Simulation summary

Compound; Case; Method; Remark; In 1s XPS binding energy shift (initial-state approximation) referenced to the mean of all In sites in the defect-free film [eV]; Defect-induced initial-state shift in the In 1s binding energy of the same atom [eV]
am-In2O3; "In atom (bonded to 5 O; 3.90 Å from the defect) at interstitial H (charge -1; as a hydroxyl; nearest metals In at 2.7 Å, In at 2.8 Å, In at 2.9 Å, In at 3.2 Å and In at 3.7 Å)"; DFT-r2SCAN; "not checked against measurements; a learned potential made the glass; metals trap two of the electrons, and in HSE06 such forms are almost never as stable as charge +1; without the cell's charged background, about 0.2 eV higher per unit of positive charge; with the core hole its sign may differ"; 0.00; 0.01
amorphous ternary oxide containing indium and zinc in a mole ratio of 5 to 1; "In atom (bonded to 6 O; 2.93 Å from the defect) at interstitial H (charge -1; as a hydroxyl; nearest metals In at 2.4 Å, Zn at 2.5 Å, In at 2.7 Å, In at 2.9 Å and In at 2.9 Å)"; DFT-r2SCAN; "not checked against measurements; a learned potential made the glass; it may ionize in a larger cell; metals trap two of the electrons, and in HSE06 such forms are almost never as stable as charge +1; without the cell's charged background, about 0.2 eV higher per unit of positive charge; with the core hole its sign may differ"; -0.03; 0.11
low-density a-InGaZnO4 (ρ = 5.24 g/cm³); "In atom (bonded to 5 O; 3.31 Å from the defect) at an O vacancy with one H 2.5 Å away (charge -1; as H on metal; the missing O was bonded to 1 In and 2 Zn; the metals nearest to the vacant site are Zn at 1.2 Å, In at 1.9 Å, Zn at 2.8 Å, Ga at 3.1 Å and Ga at 3.4 Å)"; DFT-r2SCAN; "not checked against measurements; a learned potential made the glass; metals trap two of the electrons, and in HSE06 such forms are almost never as stable as charge +1; without the cell's charged background, about 0.2 eV higher per unit of positive charge; with the core hole its sign may differ"; -0.09; -0.12
amorphous ternary oxide containing indium and zinc in a mole ratio of 1 to 1; "In atom (bonded to 6 O; 3.55 Å from the defect) at an O vacancy (charge +2; the missing O was bonded to 2 In and 2 Zn; nearest metals In at 2.4 Å, In at 2.7 Å, Zn at 2.7 Å, Zn at 2.7 Å and Zn at 2.7 Å)"; DFT-r2SCAN; "not checked against measurements; a learned potential made the glass; without the cell's charged background, about 0.2 eV higher per unit of positive charge; with the core hole its sign may differ"; -0.05; -0.04
amorphous In-Zn oxide (In:Zn = 1:2); "In atom (bonded to 5 O; 3.28 Å from the defect) at an O vacancy (charge +2; the missing O was bonded to 5 Zn; nearest metals Zn at 2.0 Å, Zn at 2.1 Å, Zn at 2.1 Å, Zn at 2.5 Å and Zn at 2.5 Å)"; DFT-r2SCAN; "not checked against measurements; a learned potential made the glass; includes a lasting rearrangement of the glass; without the cell's charged background, about 0.2 eV higher per unit of positive charge; with the core hole its sign may differ"; -0.19; -0.21
amorphous In-Ga-Zn-O (In:Ga:Zn = 1:2:1); "In atom (bonded to 4 O; to 5 O without the defect; 2.44 Å from the defect) at an O vacancy (charge +2; the missing O was bonded to 2 In and 1 Ga; nearest metals Ga at 2.4 Å, In at 2.4 Å, In at 2.4 Å, Zn at 3.0 Å and In at 3.6 Å)"; DFT-r2SCAN; "not checked against measurements; a learned potential made the glass; without the cell's charged background, about 0.2 eV higher per unit of positive charge; with the core hole its sign may differ"; 0.69; 0.62
amorphous ternary oxide containing indium and gallium in a mole ratio of 1 to 5; "In atom (bonded to 5 O; 3.68 Å from the defect) at an O vacancy holding one H (charge -1; as H on metal; the missing O was bonded to 3 Ga; nearest metals Ga at 1.8 Å, Ga at 1.8 Å, Ga at 2.0 Å, Ga at 3.3 Å and Ga at 3.6 Å)"; DFT-r2SCAN; "not checked against measurements; a learned potential made the glass; metals trap two of the electrons, and in HSE06 such forms are almost never as stable as charge +1; without the cell's charged background, about 0.2 eV higher per unit of positive charge; with the core hole its sign may differ"; 0.07; -0.16
amorphous In-Ga-Zn-O (In:Ga:Zn = 2:1:2); "In atom (bonded to 5 O; 2.76 Å from the defect) at interstitial H (charge +1; as a hydroxyl; nearest metals Zn at 2.5 Å, In at 2.7 Å, Zn at 2.7 Å, In at 2.8 Å and In at 3.5 Å)"; DFT-r2SCAN; "not checked against measurements; a learned potential made the glass; includes a lasting rearrangement of the glass; without the cell's charged background, about 0.2 eV higher per unit of positive charge; with the core hole its sign may differ"; 0.21; -0.02
amorphous In-Ga-Zn-O (In:Ga:Zn = 3:1:1); "In atom (bonded to 5 O; to 6 O without the defect; 2.56 Å from the defect) at an O vacancy holding two H (charge 0; as two H on metals; the missing O was bonded to 4 In; nearest metals In at 2.1 Å, In at 2.2 Å, In at 2.4 Å, In at 2.6 Å and In at 3.8 Å)"; DFT-r2SCAN; "not checked against measurements; a learned potential made the glass; the structure isn't a minimum in HSE06; with the core hole its sign may differ"; 0.31; 0.37
amorphous In-Ga-Zn-O (In:Ga:Zn = 10:1:1); "In atom (bonded to 5 O; 3.40 Å from the defect) at an O vacancy with one H 2.3 Å away (charge -1; as H on metal; the missing O was bonded to 3 In; the metals nearest to the vacant site are In at 1.5 Å, In at 1.9 Å, In at 2.3 Å, In at 3.1 Å and In at 3.5 Å)"; DFT-r2SCAN; "not checked against measurements; a learned potential made the glass; it may ionize in a larger cell; metals trap two of the electrons, and in HSE06 such forms are almost never as stable as charge +1; without the cell's charged background, about 0.2 eV higher per unit of positive charge; with the core hole its sign may differ"; -0.09; -0.09
amorphous In-Zn oxide (In:Zn = 1:3); "In atom (bonded to 6 O; 3.37 Å from the defect) at interstitial H (charge +1; as a hydroxyl; nearest metals Zn at 2.2 Å, Zn at 2.3 Å, Zn at 2.5 Å, Zn at 2.7 Å and Zn at 2.7 Å)"; DFT-r2SCAN; "not checked against measurements; a learned potential made the glass; without the cell's charged background, about 0.2 eV higher per unit of positive charge; with the core hole its sign may differ"; 0.04; 0.04
amorphous In-Ga-Zn-O (In:Ga:Zn = 1:4:1); "In atom (with a share of the trapped electrons; neighbours O at 2.03, 2.14 and 2.19 Å; nearest metal Ga at 2.53 Å; 3.4 Å from the defect) at interstitial H (charge -1; as a hydroxyl; nearest metals Ga at 2.5 Å, Ga at 2.7 Å, In at 2.7 Å, In at 2.7 Å and Zn at 2.8 Å)"; DFT-r2SCAN; "not checked against measurements; a learned potential made the glass; metals trap two of the electrons, and in HSE06 such forms are almost never as stable as charge +1; includes a lasting rearrangement of the glass; without the cell's charged background, about 0.2 eV higher per unit of positive charge; with the core hole its sign may differ"; 0.17; -0.20
amorphous In-Ga-Zn-O (In:Ga:Zn = 4:1:1); "In atom (bonded to 5 O; 3.23 Å from the defect) at an O vacancy with one H 2.9 Å away (charge -1; as H on metal; the missing O was bonded to 3 In and 1 Zn; the metals nearest to the vacant site are In at 1.9 Å, In at 2.1 Å, Zn at 2.2 Å, In at 2.2 Å and In at 3.6 Å)"; DFT-r2SCAN; "not checked against measurements; a learned potential made the glass; it may ionize in a larger cell; metals trap two of the electrons, and in HSE06 such forms are almost never as stable as charge +1; without the cell's charged background, about 0.2 eV higher per unit of positive charge; with the core hole its sign may differ"; -0.15; -0.02
amorphous In-Ga-Zn-O (In:Ga:Zn = 3:2:1); "In atom (neighbours O at 2.04, 2.10, 2.10, 2.12, 2.37 and 2.50 Å; nearest metal Zn at 3.05 Å; 2.33 Å from the defect) at interstitial H (charge +1; as a hydroxyl; nearest metals In at 2.3 Å, In at 2.5 Å, In at 2.6 Å, Zn at 2.7 Å and In at 2.8 Å)"; DFT-r2SCAN; "not checked against measurements; a learned potential made the glass; without the cell's charged background, about 0.2 eV higher per unit of positive charge; with the core hole its sign may differ"; 0.28; 0.51
amorphous In-Ga-Zn-O (In:Ga:Zn = 2:3:1); "In atom (neighbours O at 2.07, 2.12, 2.20 and 2.23 Å; H at 1.78 Å; nearest metal Ga at 3.02 Å; 1.78 Å from the defect) at an O vacancy with one H 2.6 Å away (charge -1; as H on metal; the missing O was bonded to 3 In; the metals nearest to the vacant site are In at 1.5 Å, In at 2.0 Å, In at 2.3 Å, Ga at 3.1 Å and Zn at 3.2 Å)"; DFT-r2SCAN; "not checked against measurements; a learned potential made the glass; metals trap two of the electrons, and in HSE06 such forms are almost never as stable as charge +1; without the cell's charged background, about 0.2 eV higher per unit of positive charge; with the core hole its sign may differ"; -0.24; 0.12
amorphous ternary oxide containing indium and zinc in a mole ratio of 2 to 1; "In atom (bonded to 5 O; 3.85 Å from the defect) at an O vacancy holding two H (charge +2; as one H on metal and a hydroxyl; the missing O was bonded to 1 In and 2 Zn; nearest metals Zn at 1.7 Å, In at 2.1 Å, Zn at 2.5 Å, In at 3.4 Å and In at 3.5 Å)"; DFT-r2SCAN; "not checked against measurements; a learned potential made the glass; without the cell's charged background, about 0.2 eV higher per unit of positive charge; with the core hole its sign may differ"; 0.20; 0.02